DFT results

r²SCAN gives Cr at the Σ3 (111)[1-10] symmetric tilt grain boundary in bcc Mo (substituting on the most compressed Mo site, one solute atom per 0.69 nm²) (remark: this method missed its lab check) a solute binding energy relative to a substitutional site in bulk Mo, negative if bound of -0.66 eV.